Computed values

compound; symmetry; method; remark; result
BaAg2SnSe2S2; C2; r2SCAN+rVV10 and r2SCAN; signs depend on the cell's orientation; "piezoelectric stress coefficient (e34) 0.07 C/m²; piezoelectric stress coefficient (e36) -0.04 C/m²"
AgLa3SiSe7; No. 173; r2SCAN; signs depend on the cell's orientation; "piezoelectric stress coefficient (e14) 0.09 C/m²; piezoelectric stress coefficient (e15) 0.24 C/m²; piezoelectric stress coefficient (e31) 0.37 C/m²; piezoelectric stress coefficient (e33) -0.48 C/m²"